Simulation summary

Formula, Symmetry, System, Method, Remark, Result
T-phase (P42/nmc) ZrO2 (100) film with 8 layers of metal ions and vacuum on both sides, -, "indexed on a 3.6 × 3.6 × 5.2 Å cell, with 1 × (O replaced by 2 F) on each face per 37 Å² cell", LDA on r2SCAN+rVV10 geometries, not checked against measurements, parent-crystal ΔE vs. bulk monoclinic (P21/c) 54.7 meV per cation
substitutional N on the O site in amorphous In-Ga-O (In:Ga = 1:2), -, "at an O site originally bonded to Ga at 1.85 Å, In at 2.12 Å, In at 2.19 Å, Ga at 2.21 Å", HISS, "a learned potential made the glass; not checked against measurements, and a related check on crystals missed; a single hole may be bound too weakly; one site in one model; a lower form of another sort isn't counted", effective two-electron correlation energy (U_eff) -3.10 eV
MgNi6Si6, No. 191, r2SCAN structure, r²SCAN, -, average carrier speed at the Fermi level 5.07 ×10⁵ m/s
reaction Ir(EtCp)(cod)* → Ir(cyclo[CCH2CH2CHCHCH2CH2CH])(EtCp)* + H* on Ir(111) precovered with 7.4 O per nm², -, "1.61 nm² cell, cod: 1,5-cyclooctadiene", rev-vdW-DF2, "this method missed its lab check on clean surfaces' barriers; includes a transfer of charge that depends on the cell, and is probably overstated", Ea from the adsorbed reactant 1.13 eV